Computed values

According to r2SCAN, CdRh2Sm2 (space group No. 127) (remark: 4f moments left out) has a net spin moment of 0.00 μ_B/atom.
At the r2SCAN+U level, VTiNaF6 (space group No. 1) shows a net spin moment of 0.00 μ_B/atom.
According to r2SCAN+rVV10, TcNaAs (space group No. 129) (remark: the magnetic order is undecided) has a net spin moment of 0.00 μ_B/atom.
According to r2SCAN+U, FeK2F5 (space group No. 123) has a net spin moment of 0.00 μ_B/atom.
According to r2SCAN, Au4Rb5O8F (space group No. 47) has a net spin moment of 0.00 μ_B/atom.
According to PBEsol, TlNO2 (space group No. 152) has a net spin moment of 0.00 μ_B/atom.
According to r2SCAN, BeNi4B (space group No. 124) has a net spin moment of 0.00 μ_B/atom.
At the r2SCAN level, PtLu2BaO5 (space group No. 127) shows a net spin moment of 0.00 μ_B/atom.
At the HSEsol level, Li3NaCl4 (space group No. 166) shows a net spin moment of 0.00 μ_B/atom.
At the r2SCAN+U level, Fe4Na3O8 (space group No. 166) (remark: the magnetic order is undecided) shows a net spin moment of 0.73 μ_B/atom.
According to r2SCAN+rVV10, Mn2CrRb3P3 (space group No. 12) has a net spin moment of 0.00 μ_B/atom.
According to r2SCAN, LiCaMnH8 (space group I-4) has a net spin moment of 0.00 μ_B/atom.
At the r2SCAN+rVV10 level, bertrandite (Be4Si2O9H2) shows a net spin moment of 0.00 μ_B/atom.
According to r2SCAN+rVV10, InBaI3 (space group No. 161) has a net spin moment of 0.00 μ_B/atom.
According to r2SCAN+rVV10, Fe2Na3S4 (space group No. 8) has a net spin moment of 0.00 μ_B/atom.
At the PBEsol level, Nb2CaSrO6 (space group No. 146) (remark: the magnetic order is undecided) shows a net spin moment of 0.20 μ_B/atom.
According to r2SCAN, Rb3SbTe4 (space group No. 217) has a net spin moment of 0.00 μ_B/atom.
According to r2SCAN, NbBa7Si2N9 (space group No. 11) has a net spin moment of 0.00 μ_B/atom.
According to r2SCAN+D4, PBrF2 (space group No. 62) has a net spin moment of 0.00 μ_B/atom.
At the PBE level, SnLa (space group No. 141) shows a net spin moment of 0.00 μ_B/atom.
At the r2SCAN+rVV10 level, ZrYTlS6 (space group No. 47) shows a net spin moment of 0.00 μ_B/atom.
According to r2SCAN+rVV10, Bi2SmO4Cl (space group No. 123) (remark: 4f moments left out) has a net spin moment of 0.00 μ_B/atom.
At the r2SCAN level, Ti2HfO2 (space group No. 65) shows a net spin moment of 0.00 μ_B/atom.
According to HSE06, Cu3PS4 (space group No. 121) has a net spin moment of 0.00 μ_B/atom.
According to r2SCAN+rVV10, minrecordite (CaZnC2O6) has a net spin moment of 0.00 μ_B/atom.
According to r2SCAN, RbInSiSe4 (space group I-4) has a net spin moment of 0.00 μ_B/atom.
According to HSE06, CdK4P2 (space group No. 166) has a net spin moment of 0.00 μ_B/atom.
According to HSE06, BiAuBa3I2 (space group No. 123) has a net spin moment of 0.00 μ_B/atom.
At the r2SCAN level, PbPdLi (space group No. 63) shows a net spin moment of 0.00 μ_B/atom.
At the r2SCAN level, TbLiO2 (space group No. 12) (remark: 4f moments left out) shows a net spin moment of 0.00 μ_B/atom.
At the r2SCAN+U level, CrBrF2 (space group I41/amd) shows a net spin moment of 0.00 μ_B/atom.
According to r2SCAN, WCdPb2O6 (space group No. 146) has a net spin moment of 0.00 μ_B/atom.